DFT results

Formula; Space group; Theory; Result
KNa2P; Fm-3m, cubic; HSE12s; calculated band-gap energy 1.68 eV
Pt2AuGa2; P4/mbm; DFT-HSE06; density of electronic states g(E) within roughly 0.2 eV on either side of the Fermi level 0.168 states/eV per atom